| Formula | Symmetry | Case | Functional | Result | expt. |
|---|---|---|---|---|---|
| Pb₂Rb₂O₃ | I2₁3 | - | DFT (r2SCAN) | calculated band gap 2.15 eV | - |
| Ga₈CoZr₂ | P4/mmm | (001)-oriented surface, sites: 2 | RPA, on RPBE's structures | CO adsorption energy (RPA) -1.02 eV | - |
| Ge₄TeSe₃ | Pmn2₁ | - | DFT (r2SCAN) | ε∞ (r2SCAN) 29.97 | - |
| Cd₃TeSe₂ | P3m1 | (112̄0)-oriented surface | r²SCAN+rVV10 | ionization energy 5.74 eV | - |
| CoFe₂Nb₂Si | Cmcm | - | DFT (r2SCAN) | density ρ 7.95 g/cm³; decomposition energy ΔEd (compound minus competing phases) 54 meV per atom; E_coh 5.62 eV per atom; electronic DOS g(EF) 0.81 per eV per atom | - |
| GeTe | R-3m | - | r²SCAN+rVV10 | calculated band gap 0.00 eV | GeTe (amorphous): optical gap 0.7 eV (298 K, Tauc extrapolation, optical absorption) |
| Mo₃Sb₂O₁₂ | Pbcn | - | DFT (r2SCAN) | bulk modulus 17 GPa | - |
| red mercury diiodide | - | - | the study of doping limits (r²SCAN+rVV10, against HSE06's band edges) | p-type doping limit above the VBM 0.45 eV | - |